HSE06 run on monoclinic HfO2 (P21/c, #14), S substitutional on O complexed with a Si substitutional on Hf, charge +1, spin 1/2, on the O site with 4 Hf at a mean 2.20 Å, about C1 symmetry, nucleus: Si with 4 O at 1.66 to 1.83 Å and 1 S at 2.18 Å, part of the defect, 2.18 Å from the atom with the most spin (remark: this charge is never the stable one) finished: net unpaired spin inside the atomic Voronoi polyhedron = -0.005 electrons, s contribution to the site's PAW-sphere spin magnetisation = -0.001 electrons, integrated p spin density inside the atomic PAW sphere = -0.002 electrons, d-projected spin magnetization within the atom's PAW sphere = -0.001 electrons